Calculated properties

LiFe2Rh3O8 [P4332] was studied in r2SCAN+U, where its formation enthalpy equals -1.38 eV atom⁻¹.